DFT results

We ran PBEsol on orthorhombic Ga3Al2P3Sb2 (Imm2) and found that its computed E_gap is 0.32 eV. When hexagonal YCuSi (P63/mmc) is calculated with HSE06, the computed E_gap is 0.00 eV. We ran HSE03 on the (10-10) surface of HfCu2Al (P63/mmc) (3.6 Å film) and found that its computed E_gap is 0.00 eV. We ran HSE06 on the (110) surface of Ti4Nb3 (I4/mmm) (6.9 Å film) and found that its computed E_gap is 0.00 eV.